Simulation summary

Formula  Space group  Theory  Remark  Highest zone-center phonon [cm-1]
SrIrZnGa intermetallic  R3m  DFT (PBEsol)  without LO-TO splitting  228
W3CrSi2C6  P3m1  MACE-MPA-0 (machine-learned potential)  without LO-TO splitting  685